Relaxed structures from a DFT study of the gas-phase insertion MoBr4 + SiCl2 → Mo(SiBrCl2)Br3

They can include metastable forms and fragments. Learned potentials proposed many of the starting structures.

A free molecule (4 Br, 2 Cl, 1 Mo and 1 Si atoms, triplet), relaxed in ωB97X-D3(BJ):
8
pbc="F F F"
Mo 0.666 -0.815 0.948
Br -0.375 -2.806 0.254
Br 2.829 -0.33 0.165
Br -0.157 0.351 2.819
Cl -0.029 -0.023 -2.588
Si -0.448 0.591 -0.69
Cl 0.142 2.533 -0.51
Br -2.626 0.499 -0.4

A free molecule (4 Br, 2 Cl, 1 Mo and 1 Si atoms, singlet), relaxed in ωB97X-D3(BJ):
8
pbc="F F F"
Mo 0.709 -0.311 1.177
Br 0.996 -2.585 0.649
Br -1.005 0.319 2.654
Br 2.441 1.222 0.772
Cl -2.238 -0.882 -0.948
Si -0.534 0.231 -0.829
Cl -1.066 2.198 -0.873
Br 0.697 -0.192 -2.602

The reactants' complex (4 Br, 2 Cl, 1 Mo and 1 Si atoms, triplet), relaxed in ωB97X-D3(BJ):
8
pbc="F F F"
Mo 0.404 -0.853 -0.625
Br 0.211 -2.933 0.486
Br -1.413 0.763 -0.961
Br 2.565 0.068 -0.831
Br 0.208 -1.698 -2.858
Cl 0.323 0.15 1.733
Si -0.291 2.148 0.953
Cl -2.008 2.356 2.103
